Within HSE06 + spin-orbit coupling, La2BiO5 (P21/c) is found to have an intrinsic carrier concentration at 300 K of 5.2e+18 cm^-3, an intrinsic carrier concentration at 600 K of 4.8e+19 cm^-3 and an intrinsic carrier concentration at 900 K of 1.3e+20 cm^-3. MgAgAs-type YAuPb was studied in r2SCAN + spin-orbit coupling (remark: The undoped crystal's own electrons and holes change the coefficient by 10 μV/K or more up to 10²⁰ per cm³ at 300 K, up to 10²⁰ at 600 K and up to 10²⁰ at 900 K, and the second set's often at heavier doping and lower temperature too. Those values, of which some even have their sign reversed, hang on the overlap, and on giving electrons and holes the same relaxation time. r2SCAN can close a real gap. HSE06 gives these bands no gap), where its intrinsic carrier concentration at 300 K equals 6.7e+19 cm^-3, its intrinsic carrier concentration at 600 K equals 1e+20 cm^-3 and its intrinsic carrier concentration at 900 K equals 1.5e+20 cm^-3. B2 HfRu was studied in r2SCAN + spin-orbit coupling (remark: The undoped crystal's own electrons and holes change the coefficient by 10 μV/K or more up to 10²¹ per cm³ at 300 K, up to 10²¹ at 600 K and up to 10²¹ at 900 K, and the second set's often at heavier doping and lower temperature too. Those values hang on the overlap, and on giving electrons and holes the same relaxation time), where its intrinsic carrier concentration at 300 K equals 2e+21 cm^-3, its intrinsic carrier concentration at 600 K equals 2e+21 cm^-3 and its intrinsic carrier concentration at 900 K equals 2.1e+21 cm^-3. Within HSE06 + spin-orbit coupling, Bi3AsS6 (P21/m) is found to have an intrinsic carrier concentration at 600 K of 1.5e+16 cm^-3 and an intrinsic carrier concentration at 900 K of 5.7e+17 cm^-3. Within HSE06 + spin-orbit coupling, CaBiO3 (P21/c) is found to have an intrinsic carrier concentration at 900 K of 2.1e+16 cm^-3. CaAl2Ge2 (P-3m1) was studied in HSE06 + spin-orbit coupling, where its intrinsic carrier concentration at 300 K equals 4.3e+19 cm^-3, its intrinsic carrier concentration at 600 K equals 6.9e+19 cm^-3 and its intrinsic carrier concentration at 900 K equals 1.1e+20 cm^-3. Within HSE06 + spin-orbit coupling, Ag2HgSnTe3S (Cm) is found to have an intrinsic carrier concentration at 300 K of 5.9e+14 cm^-3, an intrinsic carrier concentration at 600 K of 1.4e+17 cm^-3 and an intrinsic carrier concentration at 900 K of 1.4e+18 cm^-3. Within r2SCAN + spin-orbit coupling, AlB2-type MgB2 (P6/mmm) (remark: The undoped crystal's own electrons and holes change the coefficient by 10 μV/K or more up to 10²¹ per cm³ at 300 K, up to 10²¹ at 600 K and up to 10²¹ at 900 K, and the second set's often at heavier doping and lower temperature too. Those values hang on the overlap, and on giving electrons and holes the same relaxation time. r2SCAN can close a real gap. HSE06 gives these bands no gap) is found to have an intrinsic carrier concentration at 300 K of 8.8e+21 cm^-3, an intrinsic carrier concentration at 600 K of 8.8e+21 cm^-3 and an intrinsic carrier concentration at 900 K of 8.8e+21 cm^-3. Sr2ZnSbP (P21/m) was studied in HSE06 + spin-orbit coupling, where its intrinsic carrier concentration at 600 K equals 4.4e+15 cm^-3 and its intrinsic carrier concentration at 900 K equals 2.1e+17 cm^-3. Within r2SCAN + spin-orbit coupling, CaC6 (R-3m) (remark: The undoped crystal's own electrons and holes change the coefficient by 10 μV/K or more up to 10²¹ per cm³ at 300 K, up to 10²¹ at 600 K and up to 10²¹ at 900 K, and the second set's often at heavier doping and lower temperature too. Those values, of which some even have their sign reversed, hang on the overlap, and on giving electrons and holes the same relaxation time. r2SCAN can close a real gap. HSE06 gives these bands no gap) is found to have an intrinsic carrier concentration at 300 K of 7.9e+21 cm^-3, an intrinsic carrier concentration at 600 K of 8e+21 cm^-3 and an intrinsic carrier concentration at 900 K of 8e+21 cm^-3. Ga4GeSb2Se (I-42m) was studied in HSE06 + spin-orbit coupling, where its intrinsic carrier concentration at 300 K equals 3e+13 cm^-3, its intrinsic carrier concentration at 600 K equals 4.2e+16 cm^-3 and its intrinsic carrier concentration at 900 K equals 6.6e+17 cm^-3. Within HSE06 + spin-orbit coupling, Ag5BiSe4 (Immm) is found to have an intrinsic carrier concentration at 300 K of 1.2e+16 cm^-3, an intrinsic carrier concentration at 600 K of 1.7e+18 cm^-3 and an intrinsic carrier concentration at 900 K of 1.2e+19 cm^-3. NaBeSb (P63/mmc) was studied in HSE06 + spin-orbit coupling, where its intrinsic carrier concentration at 900 K equals 4.4e+16 cm^-3. TbS2 (P21/c) was studied in r2SCAN + spin-orbit coupling (remark: The undoped crystal's own electrons and holes change the coefficient by 10 μV/K or more up to 10¹⁸ per cm³ at 600 K and up to 10¹⁹ at 900 K, and the second set's often at heavier doping and lower temperature too. Those values hang on the gap, and on giving electrons and holes the same relaxation time. r2SCAN usually makes a gap too narrow. In the DFT code and without spin-orbit coupling, HSE06 gives these bands a gap of 1.06 eV), where its intrinsic carrier concentration at 600 K equals 1.1e+17 cm^-3 and its intrinsic carrier concentration at 900 K equals 1.6e+18 cm^-3. K3SbSe4 (R3c) was studied in r2SCAN + spin-orbit coupling, where its intrinsic carrier concentration at 900 K equals 4.1e+15 cm^-3. LaInPO (R-3m) was studied in r2SCAN + spin-orbit coupling, where its intrinsic carrier concentration at 900 K equals 3.6e+15 cm^-3.